DFT (r2SCAN) gives SrAu5 in P6/mmm (r2SCAN structure) a ballistic conductance per area (across the (0001) plane) of 0.713 ×10¹⁵ S/m², a ballistic conductance per area (across the (10-10) plane) of 0.470 ×10¹⁵ S/m², a ballistic conductance per area (across the (11-20) plane) of 0.487 ×10¹⁵ S/m² and a ballistic conductance per area (across the (10-11) plane) of 0.654 ×10¹⁵ S/m².
DFT (PBEsol) predicts that Gd-doped wurtzite AlN with Gd on 16.7% of cation sites (ε = -1% (biaxial), (0001) film, Al₄₀Gd₈N₄₈ SQS supercell, collective wurtzite-to-wurtzite inversion via the layered-hexagonal geometry) has a spontaneous polarization (half the charge switched along c) of 125.4 μC/cm².
DFT (r2SCAN) gives Si substituting for Co at the coincidence interface of Si-terminated CoSi2(111) with β-Si3N4(0001) (substituting on the most open Co site, one antisite atom per 0.49 nm², matched at 4:1 surface cells, rotated by 0°, Si3N4 strained by -1.2% and -1.2%) (remark: not checked against measurements; an idealized interface, with no sites tried inside the Si3N4) a segregation energy from a substitutional site in bulk CoSi2 (negative if bound) of -0.92 eV.
hybrid DFT (HSE06) predicts that C on O's site in MgO in Fm-3m (charge +1, spin 3/2, about Oh symmetry, nucleus: O with 6 Mg at 2.10 to 2.13 Å, 2.96 Å from the atom with the most spin, mean of 12 alike) has an isotropic ¹⁷O hyperfine coupling a of -3.85 MHz, an axial ¹⁷O hyperfine coupling b (A∥ = a + 2b) of -2.56 MHz, a quadrupole coupling eQVzz/h of ¹⁷O of 0.51 MHz, a field-gradient asymmetry η of 0.64, a net spin on the atom (in its Voronoi cell) of 0.040 electrons and a net s spin on the atom (in its PAW sphere) of 0.002 electrons.